Compound & Space group & Case & Functional & VBM depth below vacuum [eV] \\
\hline
monoclinic Na2HOBr & P2_1/m, no. 11 & (010) facet, 5.6-Å-thick slab & HSE06 hybrid DFT & 6.09 \\
rhombohedral InSnTe & R-3m, no. 166 & atomically thin sheet, 1 ML & HSEsol & 5.08 \\
tetragonal ordered Ga0.2Al0.8As & I-4m2, no. 119 & (100) facet, 6.0-Å-thick slab & HSE06 hybrid DFT & 5.76 \\
monoclinic Cu2CdSiSe3Te & Cm, no. 8 & (010) facet, 8.2-Å-thick slab & HSEsol & 6.12 \\
Pb2CdO2I2 & - & nitrogen atom occupying an oxygen lattice site (NO) in a sheet, 1 of 10 replaced & r2SCAN+rVV10 & 5.78 \\
BaO3 & Aea2 & (010) surface, 10.7 Å film & HSE06 hybrid DFT & 5.25 \\
tetragonal ordered Mg0.2Cd0.8O & I-4, no. 82 & (100) facet, 11.8-Å-thick slab & r2SCAN meta-GGA & 5.81 \\
monoclinic Al2Ge2O7 & C2/c, no. 15 & (001) facet, 9.1-Å-thick slab & SCAN & 8.31 \\